DFT results

Q: What does DFT (r2SCAN) give for ScCo3Si2 (scandium cobalt silicide) (Imma, orthorhombic) (no spin)?
A: The calculated bandgap is 0.0 eV.

Task: estimate the hybrid DFT (HSE06) result for CaSnF6 (P-31c).
Answer: calculated bandgap 8.1 eV

Q: What does hybrid DFT (HSE06) give for Ba2Cu2HfTe5 (barium copper hafnium telluride) (C2/m, monoclinic)?
A: The calculated bandgap is 0.3 eV.

Task: estimate the DFT (r2SCAN) result for intermetallic MnPtCd (Imm2, orthorhombic).
Answer: calculated bandgap 0.0 eV